- 4H-SiC (P63mc), Be on Si's site next to Ge on Si's site, 4H polytype, charge -1, spin 1/2, on the hexagonal site of Si and the hexagonal site of Si, about C1 symmetry: DD-PBE0 on HSE06 geometries net spin on all the Be atoms 0.05 electrons, net spin on all the C atoms 0.90 electrons, net spin on all the Ge atoms 0.01 electrons, net spin on all the Si atoms 0.04 electrons
- cubic diamond (C), Be-vacancy complex, charge +1, spin 1/2, about Cs symmetry: r2SCAN on HSE06 geometries (remark: may not be the lowest state of this charge) net spin on all the Be atoms 0.11 electrons, net spin on all the C atoms 0.89 electrons